{"compound": "HfO2(-111) (monoclinic, hydroxylated, 2.3 terminal OH + 2.3 bridging OH + 2.3 H2O per nm²)", "system": "surface Hf atom (bonded to 6 O, and to O of the adsorbate; 2.0 Å below the adsorbate-free surface's top heavy atom) beside intact adsorbed EtOH, coverage 0.76 per nm²", "method": "HSE06 ΔSCF on r²SCAN+rVV10 geometries", "remark": "its lab check passed, but had no case like this; its calibration, in a metal, may not carry over; less sure for a transition metal in a compound", "Hf 4f7/2 core ionization energy (relative to the vacuum level of the surface with no adsorbate, calibrated using one experimental peak) [eV]": 21.11}